Computed values

Calculations on CaSc$_2$TiO$_6$ [#146] with r2SCAN meta-GGA yield a Raman shift of the strongest line of 255 cm-1, an integrated intensity of the strongest Raman line as a percentage of the total of 16, a scattering efficiency of the strongest Raman line of 140 ×10⁻⁹ per cm per sr, a total Raman efficiency S$_{tot}$ of 870 ×10⁻⁹ per cm per sr and an average high-frequency dielectric constant ε$_∞$ of 4.49. With r2SCAN meta-GGA, we obtain for Ba$_3$Pb$_2$(BO$_3$)$_3$Cl [#20] a Raman shift of the strongest line of 200 cm-1, an integrated intensity of the strongest Raman line as a percentage of the total of 18, a scattering efficiency of the strongest Raman line of 89 ×10⁻⁹ per cm per sr, a total Raman efficiency S$_{tot}$ of 480 ×10⁻⁹ per cm per sr and an average high-frequency dielectric constant ε$_∞$ of 3.57. Calculations on Ba(AsF$_6$)$_2$ [#1] with r2SCAN+rVV10 and r2SCAN yield a Raman shift of the strongest line of 645 cm-1, an integrated intensity of the strongest Raman line as a percentage of the total of 45, a scattering efficiency of the strongest Raman line of 48 ×10⁻⁹ per cm per sr, a total Raman efficiency S$_{tot}$ of 100 ×10⁻⁹ per cm per sr and an average high-frequency dielectric constant ε$_∞$ of 2.04. Calculations on C15 HfNi$_2$ [#227] with r2SCAN meta-GGA yield a Raman shift of the strongest line of 131 cm-1. With r2SCAN meta-GGA, we obtain for ilmenite-type ZnSnO3 [R-3] a Raman shift of the strongest line of 633 cm-1, an integrated intensity of the strongest Raman line as a percentage of the total of 67, a scattering efficiency of the strongest Raman line of 350 ×10⁻⁹ per cm per sr, a total Raman efficiency S$_{tot}$ of 510 ×10⁻⁹ per cm per sr and an average high-frequency dielectric constant ε$_∞$ of 4.25. Calculations on CsB$_3$O$_5$ [#19] with r2SCAN meta-GGA yield a Raman shift of the strongest line of 380 cm-1, an integrated intensity of the strongest Raman line as a percentage of the total of 17, a scattering efficiency of the strongest Raman line of 12 ×10⁻⁹ per cm per sr, a total Raman efficiency S$_{tot}$ of 69 ×10⁻⁹ per cm per sr and an average high-frequency dielectric constant ε$_∞$ of 2.44. With r2SCAN meta-GGA, we obtain for Na4SnS4 [P-421c] a Raman shift of the strongest line of 333 cm-1, an integrated intensity of the strongest Raman line as a percentage of the total of 52, a scattering efficiency of the strongest Raman line of 710 ×10⁻⁹ per cm per sr, a total Raman efficiency S$_{tot}$ of 1400 ×10⁻⁹ per cm per sr and an average high-frequency dielectric constant ε$_∞$ of 3.81. With r2SCAN meta-GGA, we obtain for ilmenite CdTiO3 [R-3] a Raman shift of the strongest line of 318 cm-1, an integrated intensity of the strongest Raman line as a percentage of the total of 27, a scattering efficiency of the strongest Raman line of 580 ×10⁻⁹ per cm per sr, a total Raman efficiency S$_{tot}$ of 2100 ×10⁻⁹ per cm per sr and an average high-frequency dielectric constant ε$_∞$ of 5.18. With r2SCAN meta-GGA, we obtain for trirutile MgTa$_2$O$_6$ a Raman shift of the strongest line of 699 cm-1, an integrated intensity of the strongest Raman line as a percentage of the total of 32, a scattering efficiency of the strongest Raman line of 190 ×10⁻⁹ per cm per sr, a total Raman efficiency S$_{tot}$ of 570 ×10⁻⁹ per cm per sr and an average high-frequency dielectric constant ε$_∞$ of 4.68. With r2SCAN meta-GGA, we obtain for Tb3CuSnS7 [P63] a Raman shift of the strongest line of 348 cm-1, an integrated intensity of the strongest Raman line as a percentage of the total of 51, a scattering efficiency of the strongest Raman line of 3300 ×10⁻⁹ per cm per sr, a total Raman efficiency S$_{tot}$ of 6400 ×10⁻⁹ per cm per sr and an average high-frequency dielectric constant ε$_∞$ of 7.13. Calculations on Al$_4$CON$_2$ [#121] with r2SCAN meta-GGA yield a Raman shift of the strongest line of 478 cm-1, an integrated intensity of the strongest Raman line as a percentage of the total of 57, a scattering efficiency of the strongest Raman line of 180 ×10⁻⁹ per cm per sr, a total Raman efficiency S$_{tot}$ of 320 ×10⁻⁹ per cm per sr and an average high-frequency dielectric constant ε$_∞$ of 4.62. With r2SCAN meta-GGA, we obtain for trigonal YOF a Raman shift of the strongest line of 462 cm-1, an integrated intensity of the strongest Raman line as a percentage of the total of 44, a scattering efficiency of the strongest Raman line of 92 ×10⁻⁹ per cm per sr, a total Raman efficiency S$_{tot}$ of 210 ×10⁻⁹ per cm per sr and an average high-frequency dielectric constant ε$_∞$ of 3.24.